First-principles data

| crystal | symmetry | system | theory | remark | result | lab value |
|---|---|---|---|---|---|---|
| monoclinic MgAl2Se2Te2 | C2 | - | PBEsol | doubtful | reciprocal of the direction-averaged inverse hole effective mass 0.375 m₀ | - |
| triclinic yttrium copper oxide Y3CuO6(110) | P-1 | slab thickness = 11.5 Å | r2SCAN+D3(BJ) | - | electron affinity χ 4.76 eV | - |
| zirconium oxide Zr2O | - | (010) surface slab, film thickness ~8 Å | PBEsol | - | density of states N(E) averaged over approximately EF ± 0.2 eV 1.206 states/eV per atom | - |
| tetragonal lithium uranium fluoride Li2UF8 | I4/mmm | - | HSE06 | - | E_f -3.23 eV atom⁻¹ | - |
| orthorhombic Hf2ZrRhAu2Al3 | Amm2 | neutral H interstitial (H_i), 36-atom host supercell | rev-vdW-DF2 | - | density of states N(E) averaged over approximately EF ± 0.4 eV 0.493 states/eV per atom | - |
| Cd3S2Te | P63mc | (10-10) surface, 3.7 Å film | LDA | - | ionisation energy 5.44 eV | - |
| tetragonal calcium yttrium arsenide CaY2As2(100) | P4/mbm | slab thickness = 11.6 Å | r2SCAN | - | average nearest-neighbor distance 2.855 Å; z_max − z_min of the slab's atomic positions 10.07 Å; shortest interatomic contact 2.798 Å | - |
| monoclinic Cu2CdGeSe2Te2 | C2 | Si replacing Ge (SiGe), substituted fraction x = 1/4 | PET-OMAD-S (machine-learned potential) | - | substitution energy -0.16 eV | - |
| Nb3S | Pm-3n | - | PET-OMAD-S (machine-learned potential) | - | vL (polycrystal) 5.418 km/s; polycrystalline transverse sound velocity 2.701 km/s; Debye temperature derived from elastic moduli 360.1 K | - |
| rhombohedral magnesium lead tin sulfide Mg2Pb2SnS5(11-20) | R3m | slab thickness = 5.9 Å | PBEsol | - | electron affinity χ 3.96 eV | - |
| YSc2Pd4In | R-3m | Hf substituting for Y, 1 in 4 | PBEsol | - | a 4.668 Å; length of lattice vector c 22.82 Å; ⟨d⟩ from the doped site to its 8 NNs 2.737 Å; relative variation of the volume per atom -0.837 % | - |
| monoclinic Ag2FeSiS4 | Pc | Bi replacing Si (BiSi), substituted fraction x = 1/4 | PBE0 | - | calculated largest energy gap near the Fermi level 1.844 eV; calculated highest occupied to lowest unoccupied eigenvalue gap 1.844 eV; total magnetic moment per cell 17 μB; highest spin magnetic moment among all atomic sites 3.711 μB | - |
| BaAgZn2 | R-3m | - | rev-vdW-DF2 | - | density of states N(E) averaged over approximately EF ± 0.2 eV 0.692 states/eV per atom; average electron speed at the Fermi level 5.054 10⁵ m/s | - |
| monoclinic cobalt selenide CoSe2 | C2/m | - | HSE03 | - | calculated E_gap 0.00 eV | CoSe2 (phase not stated): band gap 0 eV (a metal, no gap) |
| orthorhombic Ga2BN3 | Imm2 | - | LDA | - | E_f -0.79 eV atom⁻¹ | - |
| TaPt2 intermetallic | - | (001) surface slab, approximately 10 Å thick, with Ni on the outermost Pt sites | BEEF-vdW | - | workfunction 4.69 eV | - |
| trigonal Ag7Cu2 intermetallic | P-3m1 | - | HISS | - | density of states N(E) averaged over approximately EF ± 0.2 eV 0.222 states/eV per atom | - |
| tetragonal lithium cadmium aluminum selenide LiCd2AlSe4 | I-4 | Ni replacing Al (NiAl), substituted fraction x = 1/5 | mBEEF | - | total magnetic moment per cell 3 μB; highest spin magnetic moment among all atomic sites 1.520 μB | - |
| orthorhombic titanium iridium oxide Ti3IrO(110) | Cmcm | slab thickness = 8.6 Å | HSE06 | - | density of states N(E) averaged over approximately EF ± 0.4 eV 0.427 states/eV per atom | - |
| tetragonal NbIr2 intermetallic | I41/amd | - | r2SCAN | - | atomic volume 15.3 Å³ per atom | - |
| triclinic Ga4Al2PSb4As | P1 | - | HSE06 | - | enthalpy of mixing ΔH_mix from the R3 end members Ga4Al2PAs5 and Ga4Al2PSb5 3.267 meV atom⁻¹ | - |
| orthorhombic Ni2CuAl4 intermetallic | Amm2 | (010) surface, slab thickness = 5.5 Å | r2SCAN+rVV10 | doubtful: the cells may differ in a second way, such as a distortion that only some of them made, so their differences needn't come from the stated change | density of states N(E) averaged over approximately EF ± 0.2 eV 0.419 states/eV per atom | - |
| orthorhombic gallium germanide Ga5Ge(010) | Cmmm | slab thickness = 11.9 Å | PBEsol | doubtful | density of states N(E) averaged over approximately EF ± 0.2 eV 0.409 states/eV per atom | - |
| Ni2Cu7 | P-31m | (10-10) surface, 3.7 Å film | r2SCAN+SOC | - | total magnetic moment per atom 0.14 Bohr magnetons per atom | - |